First-principles data

At the PET-OMat-S (machine-learned potential) level, TaMoNiAl₉ (No. 146) shows an isotropic shear modulus μ (Hill approximation) of 66.98 GPa, a VRH Young's modulus of 170.1 GPa, a C11 of 191.0 GPa, a C12 of 87.83 GPa, a C13 of 74.62 GPa and a C33 of 257.2 GPa. At the GGA-PBEsol level, Cu6Pb (R-3m) shows a formation energy from the elements of 0.16 eV atom⁻¹. According to r2SCAN+D4, 87R-silicon carbide ((0001) biaxial strain, ε = +0.8%) has a total energy per atom referenced to zero strain of 2.540 meV per atom and an avg. in-plane stress (+ = tension) of 4.880 GPa. According to GGA-PBEsol, NiCu (No. 221) has a cell volume per atom of 10.8 Å^3/atom. According to LDA, ScAl₅As₅Se (No. 1) has an electronic density of states near the Fermi level (within about 0.4 eV) of 0.217 states/eV per atom. At the rSCAN level, NbCo2Si (Fm-3m) shows a magnetization M of 0.73 μB per atom. According to r2SCAN+D3(BJ), C₁₀H₁₀Fe (No. 14) (at 1 GPa) has a computed minimum direct band gap of 3.057 eV. According to optB86b-vdW, KAuO2 (Cmcm) (remark: doubtful: it includes the strain energy of another functional's geometry) has a formation energy from the elements of -0.94 eV atom⁻¹. According to PET-OMat-S (machine-learned potential), Ir₂Cu₅ (No. 166) has a C44 of 62.27 GPa, a Poisson's ratio from the Hill-averaged bulk and shear moduli of 0.310, a longitudinal acoustic velocity (polycrystalline average) of 4.725 km s⁻¹, a transverse wave speed c_T in a polycrystalline solid of 2.480 km s⁻¹ and a θ_D^el of 352.1 K. According to rSCAN, La5PSb4 (I4/mmm) has an electronic density of states near the Fermi level (within about 0.2 eV) of 0.075 states/eV per atom. According to r2SCAN+D3(BJ), C₂₀H₁₈ (No. 5) ((001) biaxial strain, ε = +1.2%) has an electron effective mass of 3.23 m_0. According to GW (G0W0@PBEsol), Zr₃Si₂GeN₈ (No. 8) (at 10 GPa) has a computed minimum direct band gap of 1.251 eV. According to PBEsol+D3(BJ), Sr2CuO2ClBr (I4mm) has an electronic density of states near the Fermi level (within about 0.2 eV) of 0.127 states/eV per atom. According to LDA (VWN), TbPtAs (No. 216) has a magnetization M of 2.00 μB per atom. At the GGA-PBEsol level, Cs₂Li₂RhO₄ (No. 71) ((001) biaxial strain, ε = +3%) shows a cell volume per atom of 16.4 Å^3/atom. At the r2SCAN+rVV10 level, C₁₂H₃₆Cl₁₂O₆S₆Tc₃ (No. 2) shows a first-shell Cl bond distance (max.) of 3.057 angstrom. At the GGA-PBEsol level, AgCuHgSnTe₄ (No. 82) shows a formation energy from the elements of -0.11 eV atom⁻¹. According to WC, MgCa (No. 221) (remark: doubtful) has an average v_F of 5.336 10⁵ m/s. At the r²SCAN level, Zr₂PtSi₂ (No. 71) shows a bulk elastic modulus of 175 GPa. According to PET-OMat-S (machine-learned potential), Cu5NiAl6 (Cmmm) (remark: without LO-TO splitting) has a highest optical phonon frequency at Γ of 332 1/cm. According to r²SCAN, barium chromate (No. 88) (under uniaxial strain of -1.5% in the [100] direction, other dimensions fixed) has an electron effective mass of 3.54 m_0. According to BEEF-vdW, Ge₆SnSe₈ (No. 148) has a m_h* (harmonic average over directions) of 0.962 m_0. At the MACE-MPA-0 (machine-learned potential) level, Sc₅AlGaN₇ (No. 160) (-1.5% equibiaxial strain in (0001), other strain components zero) shows a total energy per atom referenced to zero strain of 8.539 meV per atom and an avg. in-plane stress (+ = tension) of -8.771 GPa. According to vdW-DF-cx, MgY₂HfO₆ (No. 146) has a computed band gap of 4.85 eV. According to HSE, triiron silicide (No. 225) (uniaxial [111] strain of -3%) (remark: doubtful) has a total energy per atom referenced to zero strain of -45.64 meV per atom and a uniaxial stress (tension positive) of -1.702 GPa. According to GGA-PBEsol, RbInI₄O₁₂ (No. 5) ((001) biaxial strain, ε = -0.5%) has a total energy per atom referenced to zero strain of 0.287 meV per atom and an avg. in-plane stress (+ = tension) of -0.265 GPa. According to HSE, CoCuIn (No. 107) has a bulk elastic modulus of 137 GPa. At the GGA-PBEsol level, Hg₈SeTe₇ (No. 160) shows a cell volume per atom of 33.9 Å^3/atom. According to GGA-PBEsol, Mg₂HgC₃N₆ (No. 12) has a minimum optical phonon frequency ω_min at the Γ point (imaginary modes negative) of 80.63 1/cm. At the LDA level, PS2 (P-3m1) shows a bulk elastic modulus of 55 GPa. At the BLYP level, HfFePb (Pnma) (remark: doubtful: the average over energy may be far from the value at the Fermi level itself, and can even change the other way) shows an electronic density of states near the Fermi level (within about 0.4 eV) of 0.828 states/eV per atom. According to GGA-PBEsol, GdScGa (No. 139) has a cell volume per atom of 23.5 Å^3/atom.